{"formula": "Zr₂RuPt₃Si₄", "sg": "#115", "xc": "PET-OMAD-S (machine-learned potential)", "Hill shear modulus [GPa]": 57.32, "E_Hill [GPa]": 155.9, "C11 [GPa]": 229.0, "C12 [GPa]": 162.4, "C13 [GPa]": 158.2, "C33 [GPa]": 253.5}
{"formula": "BeNa₂GeS₄", "sg": "#82", "xc": "MS2", "calculated bandgap [eV]": 3.55}
{"formula": "ordered Zn₀.₅Hg₀.₅S₀.₂₅Se₀.₅Te₀.₂₅", "sg": "#38", "xc": "LDA", "remark": "doubtful: it includes the strain energy of another functional's geometry", "E_f [eV/atom]": -0.37}
{"formula": "Cd₂La₃YO₈", "sg": "#38", "xc": "MACE-MPA-0 (machine-learned potential)", "minimum optical phonon frequency ω_min at the Γ point (imaginary modes negative) [1/cm]": -202.9}
{"formula": "SrSO", "sg": "#44", "xc": "r2SCAN+D3(BJ)-ATM", "E_f [eV/atom]": -1.98}
{"formula": "chalcopyrite copper gallium diselenide", "sg": "#122", "case": "+1.6% biaxial strain in the (110) plane", "xc": "r²SCAN", "threshold energy for strong absorption (10 per micrometer) [eV]": 1.754, "spectral reflectance at 589 nm [%]": 34.38, "refractive index at 589 nm": 3.352, "optical constant k at λ = 589 nm": 1.221, "refractive index at 193 nm": 2.076, "optical constant k at λ = 193 nm": 1.840, "lab value": "unstrained CuGaSe2 (I-42d): refractive index = 2.74 (single crystal, at 2480 nm)"}
{"formula": "Sn₃Zn₂CdS₃Se₃", "sg": "#8", "xc": "HSE06", "E_f [eV/atom]": -0.48}
{"formula": "ZnGaSbS", "sg": "#160", "xc": "PBEsol", "atomic volume [Å3/atom]": 24.1}
{"formula": "LaPdAs", "sg": "#187", "xc": "PBEsol", "remark": "without LO-TO splitting", "highest optical phonon frequency at Γ [1/cm]": 216}
{"formula": "GaAl₂Sb₃", "sg": "#186", "xc": "PET-OMat-S (machine-learned potential)", "E_f [eV/atom]": -0.14}
{"formula": "ordered In₀.₃₇₅Ga₀.₅Al₀.₁₂₅As", "sg": "#6", "xc": "PET-OMAD-S (machine-learned potential)", "minimum optical phonon frequency ω_min at the Γ point (imaginary modes negative) [1/cm]": 32.97}
{"formula": "antiperovskite Cu₄N", "sg": "#221", "xc": "TM", "E_f [eV/atom]": 0.31}
{"formula": "Ti₂ReIr₂CoAl₂", "sg": "#115", "xc": "r²SCAN", "net spin moment [μB/atom]": 0.06}
{"formula": "YAsS", "sg": "Pnma", "xc": "PBE0", "atomic volume [Å3/atom]": 20.5}
{"formula": "ordered Ta₀.₅Nb₀.₅N", "sg": "#8", "xc": "revTPSS", "remark": "doubtful: it includes the strain energy of another functional's geometry", "E_f [eV/atom]": -0.72}
{"formula": "Ga₂Al₂B₃N₇", "sg": "#44", "xc": "vdW-DF-C09", "calculated bandgap [eV]": 2.46}
{"formula": "PuGe₃", "sg": "#123", "xc": "PBEsol", "electronic density of states near the Fermi level (within about 0.4 eV) [states/eV per atom]": 1.191, "max. atomic spin moment ms [μB]": 4.556}
{"formula": "InPS₂Se₂", "sg": "#1", "xc": "TASK", "remark": "doubtful", "harmonic mean of the directional hole effective masses [m₀]": 0.812}
{"formula": "SrRuFeO₆", "sg": "#149", "xc": "r²SCAN", "max. atomic spin moment ms [μB]": 2.493}
{"formula": "Nb₁₀Mo", "sg": "#12", "case": "at 8 GPa", "xc": "PBEsol", "atomic volume [Å3/atom]": 16.6}
{"formula": "Mo₂Al₂C", "sg": "#194", "xc": "AM05", "electronic density of states near the Fermi level (within about 0.2 eV) [states/eV per atom]": 0.396}
{"formula": "Gd₂MnIr₄As₃", "sg": "#115", "xc": "HSE06", "electronic density of states near the Fermi level (within about 0.2 eV) [states/eV per atom]": 0.271, "spin polarisation near the Fermi level [%]": -13.05, "max. atomic spin moment ms [μB]": 6.916}
{"formula": "ordered In₀.₁₂₅Ga₀.₈₇₅Se₀.₆₂₅S₀.₃₇₅", "sg": "#156", "xc": "rev-vdW-DF2", "atomic volume [Å3/atom]": 24.3}
{"formula": "NSe", "sg": "P21/c", "xc": "rev-vdW-DF2", "atomic volume [Å3/atom]": 17.9}
{"formula": "C₆H₅FN₂", "sg": "#2", "case": "at 1.5 GPa", "xc": "r2SCAN+D4", "remark": "doubtful", "electron effective mass [m₀]": 5.81}
{"formula": "NaAc2FeSe6", "sg": "Fm-3m", "xc": "HSE12s", "max. atomic spin moment ms [μB]": 3.688}
{"formula": "CaCoRuGe2", "sg": "I-4m2", "case": "+2.4% uniaxial strain along [001]", "xc": "r²SCAN", "cell parameter a [Å]": 4.068, "lattice parameter c [Å]": 10.45, "theoretical density [g cm⁻³]": 6.630, "average nearest-neighbor distance [Å]": 2.541, "shortest bond length from Ca to its first coordination sphere [Å]": 3.191, "maximum first-shell Ca–neighbour separation r_max [Å]": 3.312}
{"formula": "hexagonal zirconium monoxide", "sg": "#189", "case": "at 5 GPa", "xc": "r²SCAN", "cell parameter a [Å]": 5.244, "lattice parameter c [Å]": 3.174, "theoretical density [g cm⁻³]": 7.068, "average nearest-neighbor distance [Å]": 2.172, "shortest bond length from Zr to its first coordination sphere [Å]": 2.135, "maximum first-shell Zr–neighbour separation r_max [Å]": 2.246}
{"formula": "Ag₇Al", "sg": "#225", "xc": "PBEsol", "electronic density of states near the Fermi level (within about 0.2 eV) [states/eV per atom]": 0.209}
{"formula": "Ru4Pt", "sg": "Immm", "xc": "MS-B86bl", "electronic density of states near the Fermi level (within about 0.2 eV) [states/eV per atom]": 0.819}
{"formula": "HfZrTiN₃", "sg": "#11", "xc": "LAK", "remark": "doubtful: it includes the strain energy of another functional's geometry", "ΔE relative to the P2/m configuration [meV atom⁻¹]": -6.554}
{"formula": "HfGe3O8", "sg": "Cc", "xc": "optB86b-vdW", "remark": "doubtful: it includes the strain energy of another functional's geometry", "ΔE relative to the P2 configuration [meV atom⁻¹]": 5.320}